Computed values

formula  space group  method  remark  total magnetic moment per atom [μ_B/atom]
cubic lithium nitride  No. 221  r²SCAN+rVV10  -  0.00
cubic ZrRhBi  No. 216  r²SCAN+rVV10  -  0.00
orthorhombic Ba$_{2}$ScRh$_{3}$  No. 71  r2SCAN  -  0.00
trigonal HoScCF$_{2}$  No. 156  r2SCAN  4f moments left out  0.00
orthorhombic Sr$_{2}$CuO$_{2}$I  No. 59  r²SCAN+rVV10  -  0.00
orthorhombic La$_{8}$In$_{2}$N$_{5}$  No. 65  PBE  -  0.00
monoclinic CuTi$_{3}$PS$_{4}$  No. 10  r2SCAN  the magnetic order is undecided  0.03
orthorhombic La$_{2}$TiSeS$_{4}$  No. 62  r²SCAN+rVV10  -  0.00
IF5  I4mm  vdW-DF-cx  -  0.00
trigonal KNaBa$_{2}$V$_{2}$O$_{8}$  No. 164  r2SCAN  -  0.00
Ruddlesden–Popper NaNdTiO$_{4}$  No. 129  r2SCAN  4f moments left out  0.00
Ti2Cd3  P-3m1  r²SCAN+rVV10  -  0.00
rhombohedral K$_{4}$Au$_{7}$Ge$_{2}$  No. 166  PBE  -  0.00
Ac2BiI2  P-3m1  rev-vdW-DF2  -  0.00
hexagonal La$_{3}$CuSnS$_{7}$  No. 173  r2SCAN  -  0.00
orthorhombic Th$_{2}$CoSi$_{3}$  No. 44  r²SCAN+rVV10  -  0.00